Mg at the coherent Σ3 (112)[1-10] twin STGB of Mo (bcc) (on Mo sites, solute coverage 1.37 atoms/nm²) was studied in PBEsol + Landauer transport (remark: the same calculation in r2SCAN missed its lab check on pure metals' clean boundaries; the solute hardly binds there; the solute's site lies off the boundary plane; may not be converged), where its change in specific resistance relative to the clean grain boundary equals 0.081 fΩ m², its resistance-area product equals 0.730 fΩ m², its average probability of electron reflection equals 47.5 % and its Landauer conductance divided by cross-sectional area equals 0.6513 ×10¹⁵ S/m².